DFT results

RPBE//r2SCAN+rVV10 predicts that the reaction pyridine → C5H4N* + H* (by C-H scission) on Pt(111) (clean surface) (1.07 nm² periodic slab model) (remark: not checked against measurements; its electronic state is in doubt) has a ΔE, separated reactants → adsorbed products of -0.49 eV.

hybrid DFT (HSE06) gives a Si3≡Si• dangling bond near the Si₂N₂O/Si(001) interface (1.0 Å into the Si from interface 2, total charge +1, reaction: Si-H → bare Si + H in a nearby bond) (remark: one path at one site in one model; this method missed its lab check) an energy of the transition state relative to the neutral passivated site alone and a hole at the valence edge of Si of 2.07 eV.

r2SCAN+rVV10 gives one Fe atom on defect-free freestanding single-layer InSe (saddle-point geometry for through-sheet diffusion) a perpendicular distance from the mid-plane of the sheet of 1.73 angstrom, a q_Bader(Fe) of 0.40 e, a site-projected moment of Fe (Hirshfeld scheme) of 2.50 μ_B, a N↑ − N↓ of 2 μ_B, a shortest Fe–Se distance d_min of 2.38 angstrom and a shortest Fe–In distance d_min of 2.50 angstrom.

r2SCAN+rVV10 gives an unsupported (1̄01) nanosheet comprising 8 cationic layers of m-HfO₂ (P21/c) (under -1.5% biaxial strain, clean surfaces) (remark: not checked against measurements; the k-mesh can miss a band edge) a VBM depth below the mean vacuum level of the two faces of 6.64 eV, a mean electron affinity of the two faces of 2.34 eV and a calculated band gap E_g (counting any surface states) of 4.31 eV.

non-spin-polarized r2SCAN+rVV10//rev-vdW-DF2 in VASP gives RhCl(CO)* → RhCl* + CO* on RhAl(110) (remark: the same calculation in rev-vdW-DF2 missed its lab check; these minima needn't be the lowest) a forward barrier height from the neighboring reactant-side minimum to the saddle point of 0.843 eV and a reverse barrier height measured from the first local minimum past the saddle point of 0.209 eV.

r2SCAN-D4//ωB97X-D3(BJ) predicts that the gas-phase dissociative ionization e⁻ + TaMeCl2 → TaMeCl + Cl⁺ + 2 e⁻ (remark: not checked against measurements; a ground state's spin is unsure) has a thermodynamic threshold (T = 0 K) of 18.21 eV.

DFT (r2SCAN) predicts that a Ga atom (bonded to 4 O; 3.44 Å from the defect) at an O vacancy holding one H (charge -1; as H on metal; the missing O was bonded to 2 In and 2 Zn; nearest metals Zn at 1.9 Å, In at 2.0 Å, In at 2.5 Å, Zn at 2.8 Å and In at 3.5 Å) in InGaZnO₄ quenched into the amorphous state at 270 K ps⁻¹ (remark: such values missed their lab check; a learned potential made the glass; metals trap two of the electrons, and in HSE06 such forms are almost never as stable as charge +1; includes a lasting rearrangement of the glass) has a quadrupole interaction constant C_Q of the ⁷¹Ga nucleus of -12.3 MHz and a η_Q of 0.68.

r2SCAN+rVV10 gives La–Ge co-doped polar o-phase ZrO₂ (Pca2_1) with La on 12.5% and Ge on 6.25% of cation sites, compensated by vacancies on 3.12% of O sites (fully relaxed, single Zr₂₆La₄Ge₂O₆₂ SQS) (remark: the polar phase is strongly distorted; a more distorted form of the stress-free polar phase is lower) a crystal density of 5.973 g/cm^3 and an effective polar optical phonon frequency of 276 cm^-1.

HSE06-D3(BJ)//r2SCAN+rVV10 with a CCSD(T) cluster correction predicts that the reaction BCl3(g) + H* → BCl2* + HCl(g) (exchange with a surface group; the two bonds swap partners) at a surface Si atom on hydrogen-terminated Si(111) surface (computational cell spanning 1.15 nm^2) (remark: not checked against measurements) has an intrinsic activation energy (adsorbed state to transition state) of 1.84 eV, an energy of the transition state with respect to the infinitely separated reactants of 1.53 eV, a transition-state energy relative to the adsorbed products of 1.19 eV and an effective activation barrier E_eff (maximum height of any state above any preceding state, desorption included) of 1.84 eV.

r2SCAN+rVV10 predicts that Cd (single atom) / free-standing pristine 1L 1H-WSe₂ (as adsorbed) has a q_Bader(Cd) of 0.06 e, a site-projected moment of Cd (Hirshfeld scheme) of 0.00 μ_B, a N↑ − N↓ of 0 μ_B and a shortest Cd–Se distance d_min of 3.55 angstrom.

DFT (r2SCAN) gives silver replacing zinc at the intrinsic stacking fault on the (111) plane in ZnSe in #216 (charge state -1) a silver Bader net charge at the nearest site to the fault plane of 0.30 e, a shortest interatomic distance from Ag at the site adjacent to the fault plane (closest site) of 2.585 angstrom, a net atomic charge of Ag from Bader analysis, far from the fault of 0.30 e and an Ag nearest-neighbour distance far from the fault plane of 2.591 angstrom.

optB88-vdW//rev-vdW-DF2 predicts that MoO2(NH2)Br adsorbed on Mo/N-terminated β-Mo2N(001) (remark: the same calculation in rev-vdW-DF2 missed its lab check) has a formation energy relative to Mo(s), HBr(g), NH₃(g), H₂O(g) and H₂(g) of -5.92 eV.

scalar-relativistic r2SCAN gives an isolated neutral Nb–Tl atom pair (lowest-energy state found, ratio of the interatomic potential to the unscreened nuclear repulsion) (remark: not checked against measurements; lacks spin-orbit coupling, which matters here) a screening function at an interatomic distance of 1.8 Å of 0.000408, a screening function at an interatomic distance of 2 Å of 0.000166, a screening function at an interatomic distance of 2.2 Å of 2.36e-05, a screening function at an interatomic distance of 2.4 Å of -5.26e-05 and a screening function at an interatomic distance of 2.6 Å of -8.97e-05.

B2GP-PLYP-D3(BJ)//ωB97X-D3(BJ) gives the gas-phase dissociative electron attachment e⁻ + SiCpMe → SiMe⁻ + Cp (remark: not checked against measurements) a thermodynamic threshold (T = 0 K) of 2.31 eV.

LAK on r2SCAN geometries predicts that an O atom (bonded to 4 In; 3.05 Å from the defect) at an O vacancy holding two H (charge +2; as one H on metal and a hydroxyl; the missing O was bonded to 4 In; nearest metals In at 2.1 Å, In at 2.5 Å, In at 2.8 Å, In at 2.9 Å and In at 3.5 Å) in In₂O₃ in the amorphous phase (remark: such values missed their lab check; a learned potential made the glass) has a C_Q(¹⁷O) of 1.57 MHz.

r2SCAN+rVV10 gives SiMe3(OMe) adsorbed on bare cubic TaN(100), distorted (not dissociated, surface concentration 0.65E14 cm-2) (remark: this method missed its lab check; the thin slab distorts; the surface is metastable, as it has a lower form; at best metastable, as a reacted form is lower in r2SCAN+rVV10) an adsorption energy (negative if bound) of -1.25 eV.